Calculated properties

formula	case	theory	remark	binding energy of occupied level 17 (counted from the highest, with levels of like energy grouped) [eV]	binding energy of occupied level 18 (counted from the highest, with levels of like energy grouped) [eV]	binding energy of occupied level 19 (counted from the highest, with levels of like energy grouped) [eV]	binding energy of occupied level 20 (counted from the highest, with levels of like energy grouped) [eV]
gaseous Si(CH2tBu)Cl3	name: trichloro(neopentyl)silane	G0W0@ωB97X-D3(BJ)//ωB97X-D3(BJ)	not checked against measurements	22.6	25.3	26.0	26.3